Computed values

With RPBE, we obtain for Zn diffusion in Mo (bulk) (remark: the same calculation in r2SCAN missed its lab check) an energy penalty for substitutional occupancy by Zn relative to its most stable state there of 0.00 eV and an energy of the Zn–vacancy pair on the Mo lattice sites above the Zn ground-state configuration there of 2.59 eV.
Calculations on Zn diffusion along the (21-31) twin boundary in hcp Ru with r2SCAN (remark: this method missed its lab check) yield an energy penalty for substitutional occupancy by Zn relative to its most stable state there of 0.00 eV, an energy of the Zn–vacancy pair on the Ru lattice sites above the Zn ground-state configuration there of 1.01 eV and a relative stability of the Zn interstitial/interstitialcy (energy above the lowest-energy Zn state there) of 1.24 eV.